compound  space group  case  method  remark  net spin moment of the cell [μB]  largest spin moment on one atom [μB]
trigonal In₄GaAlN₆  P3m1  neutral In vacancy (V_In) (site 3 of 4), cell size N_atoms = 36  GGA-PBEsol  doubtful: the moment doesn't fit the electron count, so bands are partly filled on this k-mesh  2.85  0.527